compound & theory & remark & result & lab value \\
\hline
lithiophosphate-type Li3PO4(010) covered by Mo(110) & r²SCAN+rVV10 with HSE06 band edges & - & n-SBH 3.73 eV & - \\
Nb2AlC(0001) [P63/mmc]/B6As(01-12) [R-3m] interface & r²SCAN+rVV10 & - & shortest distance across the interface 2.36 Å; interface dipole 0.57 eV & - \\
GaN/AlN on Al0.4375Ga0.5625N(10−10) & HSE06 + spin-orbit coupling & this method failed a lab check: barrier for holes & band offset VBM(GaN) − VBM(AlN) 0.885 eV & the interface of AlN with GaN: valence band offset 0.7 eV (in size, (0001) face) \\
RuP2(101) [Pnnm] covered by Cs2O(10-14) [R-3m] & r²SCAN+rVV10 with HSE06 band edges & - & band offset VBM(Cs2O) − VBM(RuP2) -1.85 eV; band offset CBM(Cs2O) − CBM(RuP2) -0.63 eV & - \\
TaO2(110) [P42/mnm]/CrSb(0001) [P63/mmc] interface & r²SCAN+rVV10 & - & work of interfacial separation 1.73 J m⁻²; shortest distance across the interface 1.99 Å; Φ(TaO2) − Φ(CrSb) 0.39 eV & - \\
BN(110) [F-43m]/Pd(100) [Fm-3m] interface & r²SCAN+rVV10 & this method missed its lab check & cross-plane DC dielectric constant of the film 7.14 & - \\
La2SiO5(010) [P21/c]/AgScO2(01-12) [R-3m] interface & r²SCAN+rVV10 & - & work of interfacial separation 1.21 J m⁻²; shortest distance across the interface 2.14 Å; interface dipole -0.56 eV & - \\
LaMg2(111) [Fd-3m]/MoS2(0001) [R3m] interface & r²SCAN+rVV10 & this method failed a lab check: work of separation & work of interfacial separation 1.42 J m⁻² & - \\
FeNi3(100) [Pm-3m] contact to HfO2(001) [P42/nmc] & r²SCAN+rVV10 with HSE06 band edges & this method failed a lab check: a barrier's change between two metals on one substrate & n-SBH 1.70 eV; p-SBH 4.61 eV & - \\
ZnSe(110) [F-43m] covered by GaP(110) [F-43m] & r²SCAN+rVV10 with HSE06 band edges & this method missed its lab check & band offset CBM(GaP) − CBM(ZnSe) 0.27 eV & - \\
Zr0.6Ca0.4O1.6 on a GaN substrate & r²SCAN with hybrid band edges & a learned potential made the glass & valence-edge offset (barrier for holes) 1.151 eV & - \\
bilayer TiTe5 & r²SCAN+rVV10 & - & kn 44.3 GPa/nm; interlayer shear force constant per unit area 5.1 GPa/nm; van der Waals gap (nucleus to nucleus) 2.189 Å & - \\
amorphous B0.8Sn0.2O1.6 on 4H-SiC & dielectric-dependent PBE0 & a learned potential made the glass & calculated insulator band gap 6.974 eV & - \\
AlGaAs (50% Al)–AlGaAs (68.75% Al) heterointerface on a (001) GaAs substrate & HSE06 + spin-orbit coupling & - & band offset CBM(Al0.6875Ga0.3125As) − CBM(Al0.5Ga0.5As) -0.109 eV; band offset VBM(Al0.5Ga0.5As) − VBM(Al0.6875Ga0.3125As) 0.107 eV; calculated energy gap of Al0.5Ga0.5As 1.956 eV; calculated energy gap of Al0.6875Ga0.3125As 1.954 eV & - \\
monolayer HfS2 supported on MoSi2(110) & r²SCAN+rVV10 with HSE06 band edges & this method failed a lab check: a barrier's change between two contacts, against spectra & n-SBH 0.282 eV; p-SBH 1.771 eV & - \\
PdGa(111) [P213] contact to InN(10-10) [P63mc] & r²SCAN+rVV10 with HSE06 band edges & this method failed a lab check: a barrier's change between two metals on one substrate & n-SBH -0.47 eV; p-SBH 1.16 eV & - \\
PdHg(110) [P4/mmm]/TaN(10-11) [P-6m2] interface & r²SCAN+rVV10 & - & work of interfacial separation 3.38 J m⁻²; shortest distance across the interface 2.59 Å; Φ(PdHg) − Φ(TaN) 0.17 eV & - \\
BaTiO3(110) [P4mm]/Bi2MoO6(100) [Pca21] interface & r²SCAN+rVV10 & - & work of interfacial separation 1.93 J m⁻²; shortest distance across the interface 1.96 Å; interface dipole -0.65 eV & - \\
ZnSiO3(100) [C2/c] covered by AlGaN2(010) [Pmc21] [wurtzite (10-10)] & r²SCAN+rVV10 with HSE06 band edges & - & band offset VBM(AlGaN2) − VBM(ZnSiO3) 1.31 eV; band offset CBM(AlGaN2) − CBM(ZnSiO3) 0.15 eV & - \\
Ima2 Ca2Ga2O5(010) on Pca21 ZrO2(110) & r²SCAN+rVV10 with HSE06 band edges & - & band offset VBM(Ca2Ga2O5) − VBM(ZrO2) 0.28 eV; band offset CBM(Ca2Ga2O5) − CBM(ZrO2) -1.22 eV & - \\
ZrO2 covered by largely disordered Au3Ba, interfacial oxygen 7 nm⁻² & DFT-r2SCAN & a learned potential made the glass & work function of the separated electrode 3.449 eV & - \\
AlP(110) [F-43m] covered by ZnSe(110) [F-43m] & r²SCAN+rVV10 with HSE06 band edges & - & band offset VBM(ZnSe) − VBM(AlP) 0.03 eV; band offset CBM(ZnSe) − CBM(AlP) 0.11 eV & - \\
monolayer GeSe supported on PtTe & r²SCAN+rVV10 with HSE06 band edges & this method failed a lab check: a barrier's change between two contacts, against spectra & n-SBH 1.424 eV; p-SBH 0.446 eV & - \\
PdP2O6(010) [Pmna]/NbRuSb(110) [F-43m] interface & r²SCAN+rVV10 & - & shortest distance across the interface 2.11 Å & - \\